Simulation summary

gaseous IrCp(vtms)(CO), name: carbonyl(cyclopentadienyl)(vinyltrimethylsilane)iridium by G0W0@ωB97X-D3(BJ)//ωB97X-D3(BJ) (remark: not checked against measurements) → binding energy of occupied level 31 (counted from the highest, with levels of like energy grouped) 33.6 eV
gaseous Ni(OH)(hfac), name: (hexafluoroacetylacetonato)(hydroxo)nickel by G0W0@ωB97X-D3(BJ)//ωB97X-D3(BJ) (remark: not checked against measurements) → binding energy of occupied level 31 (counted from the highest, with levels of like energy grouped) 17.3 eV, binding energy of occupied level 32 (counted from the highest, with levels of like energy grouped) 17.3 eV, binding energy of occupied level 33 (counted from the highest, with levels of like energy grouped) 17.8 eV, binding energy of occupied level 34 (counted from the highest, with levels of like energy grouped) 18.1 eV, binding energy of occupied level 35 (counted from the highest, with levels of like energy grouped) 19.0 eV, binding energy of occupied level 36 (counted from the highest, with levels of like energy grouped) 19.0 eV
gaseous Ir(acac)2, name: bis(acetylacetonato)iridium by G0W0@ωB97X-D3(BJ)//ωB97X-D3(BJ) (remark: not checked against measurements) → binding energy of occupied level 31 (counted from the highest, with levels of like energy grouped) 23.9 eV, binding energy of occupied level 32 (counted from the highest, with levels of like energy grouped) 24.6 eV, binding energy of occupied level 33 (counted from the highest, with levels of like energy grouped) 31.6 eV